First-principles data

When a freestanding (101)-oriented HfO₂ thin film 8 cation layers thick, cut from the ferroelectric orthorhombic Pca2_1 phase (polar axis c, with 5 H2O taken up on each face per 36 Å² cell) is calculated with r2SCAN+rVV10 (remark: not checked against measurements; it may have no barrier to the lower form; some molecules are loosely bound and turn easily; sensitive to the arrangement of H; only metastable; the k-mesh can miss a band edge), the ionisation energy (polarization's positive face) is 4.99 eV, the ionisation energy (polarization's negative face) is 8.01 eV, the electron affinity (polarization's positive face) is 1.70 eV, the electron affinity (polarization's negative face) is 4.72 eV and the computed band gap (counting any surface states) is 3.29 eV. When a t-ZrO₂ (110) slab in vacuum (P42/nmc, 6 cation layers) (indexed on a 3.6 × 3.6 × 5.2 Å cell, with 2 NH3 taken up on each face per 26 Å² cell) is calculated with one-shot HSE06 on r2SCAN+rVV10 orbitals and geometries (remark: this method missed its lab check; it may have no barrier to the lower form; sensitive to the arrangement of H; only metastable; the k-mesh can miss a band edge), the ionisation energy (from the bulk band edge, mean of both faces) is 6.20 eV. We ran one-shot HSE06 on r2SCAN+rVV10 orbitals and geometries on a freestanding (100)-oriented Hf₀.₅Zr₀.₅O₂ thin film 6 cation layers thick, cut from the ferroelectric orthorhombic Pca2_1 phase (polar axis c, Hf and Zr in alternate planes, with 2 H2O taken up on each face per 26 Å² cell) (remark: this method missed its lab check; sensitive to the arrangement of H; the k-mesh can miss a band edge) and found that its ionisation energy (from the bulk band edge, polarization's positive face) is 6.83 eV and its ionisation energy (from the bulk band edge, polarization's negative face) is 6.75 eV.